We ran rev-vdW-DF2 on the O-transfer step from adsorbed CHC(O)O to the Cu(111) surface, CHC(O)O* → CHCO* + O* and found that its C-O distance in the transition state (breaking bond) is 2.00 Å, its magnitude of the transition state's imaginary frequency (rigid slab) is 298 cm-1, its net Bader charge on the adsorbate in the transition state is -1.26 e and its zero-point correction to the forward barrier is -0.04 eV.
We ran RPBE//rev-vdW-DF2 on splitting of CH$_3$NCO* into co-products CH$_3$N* and CO* on the (10$\bar{1}$1) face of ruthenium (remark: not checked against measurements) and found that its reaction energy (each species adsorbed separately) is -1.29 eV.